Within r²SCAN, Lu3Mg2ZnGa3 [Amm2] is found to have a calculated bandgap of 0.00 eV.
Within HSE, Mg(OH)2·H2O [Cm] is found to have a calculated bandgap of 5.76 eV.
NiHfS2 [Pnma] was studied in HSE, where its calculated bandgap equals 0.67 eV.
Within DD-r²SCANH with spin-orbit coupling, rhombohedral LaAlH6 [R-3m] is found to have a calculated bandgap of 4.01 eV.